[HSE06 hybrid DFT] h-BN (P63/mmc), B on N's site (remark: B_N(+1) may not be converged): defect magnetic moment μ in the q = +1 state = 1 μB
[HSE06 hybrid DFT] alpha-quartz SiO₂, Mg_{Si}–C_{O} (remark: C_O–Mg_Si(-4) may not be converged): defect magnetic moment μ in the q = -4 state = 0 μB
[HSE06 hybrid DFT] HfZrO₄ (Pc, monoclinic), Si_{Hf}–Sc_{Hf}, chemically ordered alloy: defect magnetic moment μ in the q = 0 state = 1 μB, defect magnetic moment μ in the q = -1 state = 0 μB
[HSE06 hybrid DFT] wurtzite GaN, Fe_{Ga}–Be_{Ga}: defect magnetic moment μ in the q = +1 state = 3 μB, defect magnetic moment μ in the q = 0 state = 4 μB, defect magnetic moment μ in the q = -1 state = 5 μB, defect magnetic moment μ in the q = -2 state = 4 μB